{"formula": "cubic NbN(100) contact to cubic SiGe(110)", "xc": "r²SCAN+rVV10 with HSE06 band edges", "remark": "this method failed a lab check: a barrier's change between two metals on one substrate", "φBn [eV]": 1.07, "φBp [eV]": -0.06}
{"formula": "interstitial oxygen segregated at the Sc3Si5(11-20)/Si(001) interface", "case": "impurity sheet density 1.12×10¹⁴ cm⁻²", "xc": "hybrid DFT (HSE06)", "remark": "another sort of site lies lower; this method puts another site lower; an idealized interface; the same calculation in r2SCAN failed its lab check", "Schottky barrier height for electrons, φBn [eV]": 0.12, "p-type Schottky barrier height [eV]": 1.03}
{"formula": "Hf5Sn3 on 3C-SiC(001)", "xc": "DFT (r2SCAN)", "γ_int [J/m^2]": 1.91}
{"formula": "hexagonal TaB2(10-12)/hexagonal VP(10-10) junction", "xc": "r²SCAN+rVV10", "work of separation W_sep [J/m^2]": 2.73, "minimum distance across the interface d_min [Å]": 2.51, "contact potential difference Φ(TaB2) − Φ(VP) [eV]": -0.76}
{"formula": "cubic ZrRh3(100)/trigonal SrZn2P2(10-11) junction", "xc": "r²SCAN+rVV10", "remark": "this method failed a lab check: work of separation", "work of separation W_sep [J/m^2]": 3.23}
{"formula": "tetragonal Ga2AsP(100) [zincblende (110)]/tetragonal Si3Ge(112) [diamond structure (110)], fit 2", "xc": "r²SCAN+rVV10 with HSE06 band edges", "remark": "not checked against measurements", "VBO (Ga2AsP − Si3Ge) [eV]": -0.29, "CBO (Ga2AsP − Si3Ge) [eV]": 0.65}
{"formula": "Ga/AlGaAs2(001) interface", "xc": "DFT (r2SCAN)", "γ_int [J/m^2]": 0.80}
{"formula": "P63/mcm Zr5Si3(0001) on R-3m Bi2Te3(0001)", "xc": "r²SCAN+rVV10", "remark": "this method failed a lab check: work of separation", "work of separation W_sep [J/m^2]": 1.98}
{"formula": "R-3c TeO3(01-12) on Pnma GeS(001)", "xc": "r²SCAN+rVV10 with HSE06 band edges", "VBO (TeO3 − GeS) [eV]": -2.10, "CBO (TeO3 − GeS) [eV]": -0.64}
{"formula": "trigonal BaMg2P2(0001)/hexagonal BaAgSb(0001) junction", "xc": "r²SCAN+rVV10", "work of separation W_sep [J/m^2]": 0.43, "minimum distance across the interface d_min [Å]": 2.91, "interface dipole [eV]": 1.20}
{"formula": "Zr(0001) on NaF(001) (rock salt structure)", "xc": "r²SCAN+rVV10", "interlayer distance at the interface [Å]": 2.49}
{"formula": "orthorhombic Si2N2O(110)/orthorhombic InGaN2(010) [wurtzite (10-10)]", "xc": "r²SCAN+rVV10 with HSE06 band edges", "VBO (Si2N2O − InGaN2) [eV]": -1.55, "CBO (Si2N2O − InGaN2) [eV]": 3.51}
{"formula": "orthorhombic ScAlN2(110) [wurtzite (10-10)]/rhombohedral BaTiO3(11-20)", "xc": "r²SCAN+rVV10 with HSE06 band edges", "VBO (ScAlN2 − BaTiO3) [eV]": 2.64, "CBO (ScAlN2 − BaTiO3) [eV]": 3.19}
{"formula": "O as an interstitial at the interface of C54-TiSi2(111) on Si(001)", "case": "1.12×10¹⁴ per cm²", "xc": "DFT (r2SCAN)", "remark": "an idealized interface; this method failed its lab check", "Schottky barrier height for electrons, φBn [eV]": 0.31, "p-type Schottky barrier height [eV]": 0.47}
{"formula": "cubic RbH(110)/monoclinic HfS3(001) junction", "xc": "r²SCAN+rVV10", "work of separation W_sep [J/m^2]": 0.25, "minimum distance across the interface d_min [Å]": 3.30, "interface dipole [eV]": -1.33}
{"formula": "bilayer with ZrNCl on top of PtSe2", "xc": "HSE06 with r²SCAN's spin-orbit shift", "calculated band gap Eg of PtSe2 [eV]": 1.741, "calculated band gap Eg of ZrNCl [eV]": 2.881}
{"formula": "Al0.625Ga0.375As/AlAs0.375P0.625 on AlAs(110)", "xc": "HSE06 + SOC", "CBO (AlAs0.375P0.625 − Al0.625Ga0.375As) [eV]": -0.396, "VBO (Al0.625Ga0.375As − AlAs0.375P0.625) [eV]": 0.399, "calculated band gap Eg of Al0.625Ga0.375As [eV]": 1.967, "calculated band gap Eg of AlAs0.375P0.625 [eV]": 1.970}
{"formula": "interface between a-Sc0.8Zn0.2O1.4 and GaN", "xc": "r²SCAN with hybrid band edges", "remark": "a learned potential made the glass; this method failed a lab check: barrier for electrons", "conduction band offset (Sc0.8Zn0.2O1.4 relative to GaN) [eV]": 1.41}
{"formula": "B_Si substitutional impurity at the WSi2(110)∥Si(001) interface", "case": "impurity sheet density 0.56×10¹⁴ cm⁻²", "xc": "DFT (r2SCAN)", "remark": "the reference site may not be converged; an idealized interface; this method failed its lab check", "interfacial segregation energy (Si bulk reference) [eV]": -1.12, "segregation energy E_seg from the WSi2 interior [eV]": -1.74}
{"formula": "orthorhombic WTe2(001)/hexagonal WB2(0001) junction", "xc": "r²SCAN+rVV10", "work of separation W_sep [J/m^2]": 1.56, "minimum distance across the interface d_min [Å]": 2.64, "contact potential difference Φ(WTe2) − Φ(WB2) [eV]": -0.34}
{"formula": "interface between Be and a-HfO2", "xc": "DFT (r2SCAN)", "remark": "a learned potential made the glass", "separated-electrode WF [eV]": 4.134, "unrelaxed Wad [J/m^2]": 3.288}
{"formula": "Ir(111) on WO2(100) (tugarinovite structure)", "xc": "r²SCAN+rVV10", "interlayer distance at the interface [Å]": 1.99}
{"formula": "tetragonal Zr9S2(110) contact to orthorhombic RuAl2(111)", "xc": "r²SCAN+rVV10 with HSE06 band edges", "remark": "this method failed a lab check: a barrier's change between two metals on one substrate", "φBn [eV]": 0.84, "φBp [eV]": -0.24}
{"formula": "orthorhombic V2C(110)/rhombohedral SbI3(10-11) junction", "xc": "r²SCAN+rVV10", "minimum distance across the interface d_min [Å]": 2.65, "interface dipole [eV]": -0.66}